shorted thin-film capacitor of wurtzite-structured Al0.67Sc0.33N(0001) with Ti-terminated TiN(111) as top and bottom electrodes, 8 cation planes thick, ordered alloy with zigzag chains of the rarer cation, rock-salt TiN strained to fit the film, abrupt single-domain model, polarized from bottom to top, with one added H atom in the layer of cation plane 5 from the bottom, one per 55 Å², neutral cell, planes counted from the interface that the polarization points away from
functional: r²SCAN+rVV10
remark: not checked against measurements; the electrode is strained by up to 5.6%
average cation Bader charge in cation layer 7: 2.22 e
average cation Bader charge in cation layer 8: 1.70 e